Calculations on one CO molecule in non-crystalline SiO2 with 1 mol of OH per 6 mol of Si (simulation cell Si36O75H6) (at one cell's bottleneck, centred 2.33 Å from the nearest atom of the undisturbed glass, closest contact C to O 2.58 Å) with r2SCAN+rVV10 (remark: not checked against measurements; the glass is a bond-switching model; what the saddle joins is unconfirmed) yield an activation energy for permeation, from the gas phase to the top of the easiest path through the glass of 0.30 eV, an activation energy for diffusion, from the most stable site to the top of the easiest path through the glass of 0.63 eV and a zero-point energy correction to the permeation barrier of 0.05 eV.

With r2SCAN+rVV10, we obtain for one CH4 molecule in H-containing amorphous SiBCN (8 at.% H, simulated as Si28B24N54C8H10) (at one cell's bottleneck, in a ring of 4 Si, 3 B and 7 N atoms, centred 1.54 Å from the nearest atom of the undisturbed glass, closest contact H to B 1.56 Å) (remark: not checked against measurements; the glass is a bond-switching model; for the intact gas, which may also react with the glass) an activation energy for permeation, from the gas phase to the top of the easiest path through the glass of 4.86 eV and a zero-point energy correction to the permeation barrier of 0.21 eV.

Calculations on one Ar atom in Nb2O5 glass (at one cell's bottleneck, in a ring of 5 Nb and 5 O atoms, centred 1.91 Å from the nearest atom of the undisturbed glass, closest contact Ar to O 2.48 Å) with rev-vdW-DF2 on r2SCAN+rVV10 geometries (remark: not checked against measurements; a learned potential made the glass; bonds of the glass change) yield an activation energy for permeation, from the gas phase to the top of the easiest path through the glass of 2.85 eV and an activation energy for diffusion, from the most stable site to the top of the easiest path through the glass of 2.66 eV.

With PBE0-D3(BJ) on r2SCAN+rVV10 geometries, we obtain for one HCl molecule in Si27C18O45H54 supercell representing low-k OSG (SiCOH) with 2 terminal methyls per 3 Si (at one cell's bottleneck, centred 1.96 Å from the nearest atom of the undisturbed glass, closest contact H to O 1.91 Å) (remark: not checked against measurements; the glass is a bond-switching model; a lower path may be missing) an activation energy for permeation, from the gas phase to the top of the easiest path through the glass of -0.15 eV and an activation energy for diffusion, from the most stable site to the top of the easiest path through the glass of 0.26 eV.

Calculations on one He atom in Al2SiO5 glass with r2SCAN on r2SCAN+rVV10 geometries (remark: not checked against measurements; a learned potential made the glass) yield a permeation energy barrier ΔE_perm (top of the easiest pathway through the glass, with the free gas as zero), median value for 5 cells of 0.98 eV.

With rev-vdW-DF2 on r2SCAN+rVV10 geometries, we obtain for one Cl2 molecule in P-doped amorphous SiO2 (PSG) with eight Si atoms for every P atom (simulation cell Si32P4O74) (at one cell's bottleneck, centred 2.1 Å from the nearest atom of the undisturbed glass, closest contact Cl to O 2.73 Å) (remark: not checked against measurements; the glass is a bond-switching model; what the saddle joins is unconfirmed; the top is approximate, as no saddle converged) an activation energy for permeation, from the gas phase to the top of the easiest path through the glass of 1.27 eV and an activation energy for diffusion, from the most stable site to the top of the easiest path through the glass of 1.69 eV.

With r2SCAN on r2SCAN+rVV10 geometries, we obtain for one triplet O2 molecule in densified amorphous SiO2 (remark: not checked against measurements; the glass is a bond-switching model; the search can miss sites where the gas takes an electron or reacts; in some cells a lower path may be missing) a permeation energy barrier ΔE_perm (top of the easiest pathway through the glass, with the free gas as zero), median value for 5 cells of 1.80 eV and an activation energy for diffusion, from the most stable site to the top of the easiest path through the glass (median of 5 cells) of 1.65 eV.

Calculations on one Ne atom in amorphous Si40C44H60 (SiC:H, [H] = 42 at.%) (at one cell's bottleneck, centred 1.37 Å from the nearest atom of the undisturbed glass, closest contact Ne to H 2.03 Å) with r2SCAN on r2SCAN+rVV10 geometries (remark: not checked against measurements; the glass is a bond-switching model) yield an activation energy for permeation, from the gas phase to the top of the easiest path through the glass of 0.46 eV and an activation energy for diffusion, from the most stable site to the top of the easiest path through the glass of 0.50 eV.

Calculations on one NH3 molecule in amorphous fluorinated silicon oxide (SiOF) with 7 at.% fluorine (simulation cell Si36F8O68) (at one cell's bottleneck, in a ring of 10 Si and 10 O atoms, centred 1.72 Å from the nearest atom of the undisturbed glass, closest contact N to Si 2.00 Å) with rev-vdW-DF2 on r2SCAN+rVV10 geometries (remark: not checked against measurements; the glass is a bond-switching model) yield an activation energy for permeation, from the gas phase to the top of the easiest path through the glass of 0.21 eV and an activation energy for diffusion, from the most stable site to the top of the easiest path through the glass of 0.66 eV.

Calculations on one H2 molecule in amorphous GeS2 (at one cell's bottleneck, in a ring of 9 Ge and 8 S atoms, centred 2.37 Å from the nearest atom of the undisturbed glass, closest contact H to S 2.49 Å) with r2SCAN on r2SCAN+rVV10 geometries (remark: not checked against measurements; a learned potential made the glass; the top is approximate, as no saddle converged) yield an activation energy for permeation, from the gas phase to the top of the easiest path through the glass of 0.36 eV and an activation energy for diffusion, from the most stable site to the top of the easiest path through the glass of 0.38 eV.

With rev-vdW-DF2 on r2SCAN+rVV10 geometries, we obtain for one triplet O2 molecule in OSG network (SiCOH) of composition Si32C16O48H32 whose bridging units are 25% CH2 (at one cell's bottleneck, centred 1.78 Å from the nearest atom of the undisturbed glass, closest contact O to H 2.22 Å) (remark: not checked against measurements; the glass is a bond-switching model; the search can miss sites where the gas takes an electron or reacts) an activation energy for permeation, from the gas phase to the top of the easiest path through the glass of 0.12 eV and an activation energy for diffusion, from the most stable site to the top of the easiest path through the glass of 0.34 eV.

With rev-vdW-DF2 on r2SCAN+rVV10 geometries, we obtain for one He atom in hydrogenated amorphous silicon carbonitride (SiCN:H) with 21% H (modelled as Si46N32C26H28) (remark: not checked against measurements; the glass is a bond-switching model) a permeation energy barrier ΔE_perm (top of the easiest pathway through the glass, with the free gas as zero), median value for 5 cells of 0.69 eV and an activation energy for diffusion, from the most stable site to the top of the easiest path through the glass (median of 5 cells) of 0.70 eV.

Calculations on one Cl2 molecule in a-SiOC (9 at.% C, H-free, Si42C10O64 supercell) (at one cell's bottleneck, in a ring of 9 Si and 9 O atoms, centred 2.43 Å from the nearest atom of the undisturbed glass, closest contact Cl to O 2.63 Å) with PBE0-D3(BJ) on r2SCAN+rVV10 geometries (remark: not checked against measurements; the glass is a bond-switching model; for the intact gas, which may also react with the glass) yield an activation energy for permeation, from the gas phase to the top of the easiest path through the glass of 0.61 eV and an activation energy for diffusion, from the most stable site to the top of the easiest path through the glass of 1.19 eV.

With r2SCAN+rVV10, we obtain for one HF molecule in SiN:H (amorphous, H content 20 at.%, model Si44N62H26) (at one cell's bottleneck, in a ring of 8 Si and 8 N atoms, centred 1.42 Å from the nearest atom of the undisturbed glass, closest contact H to N 1.31 Å) (remark: not checked against measurements; the glass is a bond-switching model; for the intact gas, which may also react with the glass; one of the path's saddles is unconfirmed, so the barrier may be too low) an activation energy for permeation, from the gas phase to the top of the easiest path through the glass of 0.19 eV, an activation energy for diffusion, from the most stable site to the top of the easiest path through the glass of 0.98 eV and a zero-point energy correction to the permeation barrier of 0.05 eV.

With r2SCAN on r2SCAN+rVV10 geometries, we obtain for one NO molecule in borophosphosilicate glass with three B and two P to 14 Si (modelled as Si28B6P4O75) (at one cell's bottleneck, in a ring of 7 Si, 1 B, 3 P and 11 O atoms, centred 2.27 Å from the nearest atom of the undisturbed glass, closest contact O to O 2.57 Å) (remark: not checked against measurements; the glass is a bond-switching model; the search can miss sites where the gas takes an electron or reacts) an activation energy for permeation, from the gas phase to the top of the easiest path through the glass of 0.50 eV and an activation energy for diffusion, from the most stable site to the top of the easiest path through the glass of 0.64 eV.

Calculations on one H2 molecule in TiO2 glass (at one cell's bottleneck, in a ring of 5 Ti and 5 O atoms, centred 1.67 Å from the nearest atom of the undisturbed glass, closest contact H to O 2.03 Å) with r2SCAN on r2SCAN+rVV10 geometries (remark: not checked against measurements; a learned potential made the glass; for the intact gas, which may also react with the glass) yield an activation energy for permeation, from the gas phase to the top of the easiest path through the glass of 1.33 eV and an activation energy for diffusion, from the most stable site to the top of the easiest path through the glass of 1.22 eV.

Calculations on one He atom in amorphous HfSiO4 (at one cell's bottleneck, in a ring of 3 Hf, 2 Si and 5 O atoms, centred 2.01 Å from the nearest atom of the undisturbed glass, closest contact He to O 2.28 Å) with rev-vdW-DF2 on r2SCAN+rVV10 geometries (remark: not checked against measurements; a learned potential made the glass) yield an activation energy for permeation, from the gas phase to the top of the easiest path through the glass of 0.53 eV and an activation energy for diffusion, from the most stable site to the top of the easiest path through the glass of 0.55 eV.

With r2SCAN+rVV10, we obtain for one Kr atom in hydrogenated amorphous SiCN with 39 atomic percent hydrogen (simulated as Si36N22C28H54) (at one cell's bottleneck, centred 1.09 Å from the nearest atom of the undisturbed glass, closest contact Kr to H 2.51 Å) (remark: not checked against measurements; the glass is a bond-switching model) an activation energy for permeation, from the gas phase to the top of the easiest path through the glass of 0.93 eV, an activation energy for diffusion, from the most stable site to the top of the easiest path through the glass of 1.06 eV and a zero-point energy correction to the permeation barrier of 0.02 eV.

Calculations on one He atom in hydrogenated amorphous carbon (a-C:H, 36 at.% H, C96H54 cell) (at one cell's bottleneck, in a ring of 26 C atoms, centred 1.47 Å from the nearest atom of the undisturbed glass, closest contact He to H 1.81 Å) with r2SCAN+rVV10 (remark: not checked against measurements; the glass is a bond-switching model) yield an activation energy for permeation, from the gas phase to the top of the easiest path through the glass of 0.53 eV, an activation energy for diffusion, from the most stable site to the top of the easiest path through the glass of 0.56 eV and a zero-point energy correction to the permeation barrier of 0.06 eV.

With PBE0-D3(BJ) on r2SCAN+rVV10 geometries, we obtain for one H2 molecule in organosilica glass (SiCOH) with equimolar CH3 and Si (model composition Si22C22O33H66) (remark: not checked against measurements; the glass is a bond-switching model) a permeation energy barrier ΔE_perm (top of the easiest pathway through the glass, with the free gas as zero), median value for 5 cells of 0.11 eV and an activation energy for diffusion, from the most stable site to the top of the easiest path through the glass (median of 5 cells) of 0.24 eV.

Calculations on one He atom in amorphous InGaZnO4 (at one cell's bottleneck, in a ring of 1 Ga, 1 In, 2 Zn and 4 O atoms, centred 1.58 Å from the nearest atom of the undisturbed glass, closest contact He to Zn 1.85 Å) with r2SCAN on r2SCAN+rVV10 geometries (remark: not checked against measurements; a learned potential made the glass) yield an activation energy for permeation, from the gas phase to the top of the easiest path through the glass of 1.64 eV and an activation energy for diffusion, from the most stable site to the top of the easiest path through the glass of 1.32 eV.

Calculations on one He atom in Si3N4 glass (at one cell's bottleneck, in a ring of 4 Si and 4 N atoms, centred 1.75 Å from the nearest atom of the undisturbed glass, closest contact He to N 1.98 Å) with r2SCAN+rVV10 (remark: not checked against measurements; a learned potential made the glass) yield an activation energy for permeation, from the gas phase to the top of the easiest path through the glass of 2.18 eV, an activation energy for diffusion, from the most stable site to the top of the easiest path through the glass of 2.11 eV and a zero-point energy correction to the permeation barrier of 0.10 eV.

Calculations on one He atom in Ta2O5 glass (at one cell's bottleneck, in a ring of 6 Ta and 6 O atoms, centred 1.83 Å from the nearest atom of the undisturbed glass, closest contact He to O 2.04 Å) with r2SCAN+rVV10 (remark: not checked against measurements; a learned potential made the glass) yield an activation energy for permeation, from the gas phase to the top of the easiest path through the glass of 0.98 eV, an activation energy for diffusion, from the most stable site to the top of the easiest path through the glass of 1.04 eV and a zero-point energy correction to the permeation barrier of 0.08 eV.

With r2SCAN+rVV10, we obtain for one N2 molecule in hydrogenated amorphous silicon, with 10% H (modelled as H12Si108) (at one cell's bottleneck, in a ring of 11 Si atoms, centred 1.91 Å from the nearest atom of the undisturbed glass, closest contact N to H 2.22 Å) (remark: not checked against measurements; a learned potential made the glass; bonds of the glass change; for the intact gas, which may also react with the glass; the gas is partly an ion, which semilocal DFT favours) an activation energy for permeation, from the gas phase to the top of the easiest path through the glass of 3.79 eV, an activation energy for diffusion, from the most stable site to the top of the easiest path through the glass of 4.05 eV and a zero-point energy correction to the permeation barrier of 0.04 eV.

Calculations on one CO2 molecule in H-containing amorphous SiOCN (11 at.% H, simulated as Si40O40N18C10H14) (at one cell's bottleneck, in a ring of 11 Si, 1 C, 3 N and 7 O atoms, centred 2.17 Å from the nearest atom of the undisturbed glass, closest contact C to H 2.32 Å) with r2SCAN+rVV10 (remark: not checked against measurements; the glass is a bond-switching model; for the intact gas, which may also react with the glass) yield an activation energy for permeation, from the gas phase to the top of the easiest path through the glass of -0.05 eV, an activation energy for diffusion, from the most stable site to the top of the easiest path through the glass of 0.48 eV and a zero-point energy correction to the permeation barrier of 0.03 eV.

Calculations on one N2 molecule in Si2N2O glass (at one cell's bottleneck, in a ring of 6 Si, 5 N and 1 O atoms, centred 1.83 Å from the nearest atom of the undisturbed glass, closest contact N to N 2.33 Å) with r2SCAN on r2SCAN+rVV10 geometries (remark: not checked against measurements; a learned potential made the glass; for the intact gas, which may also react with the glass) yield an activation energy for permeation, from the gas phase to the top of the easiest path through the glass of 4.21 eV and an activation energy for diffusion, from the most stable site to the top of the easiest path through the glass of 3.12 eV.

Calculations on one Cl2 molecule in Si4O5N2 glass (at one cell's bottleneck, in a ring of 6 Si, 3 N and 3 O atoms, centred 1.85 Å from the nearest atom of the undisturbed glass, closest contact Cl to Si 2.66 Å) with r2SCAN+rVV10 (remark: not checked against measurements; a learned potential made the glass; for the intact gas, which may also react with the glass) yield an activation energy for permeation, from the gas phase to the top of the easiest path through the glass of 2.64 eV, an activation energy for diffusion, from the most stable site to the top of the easiest path through the glass of 3.15 eV and a zero-point energy correction to the permeation barrier of 0.06 eV.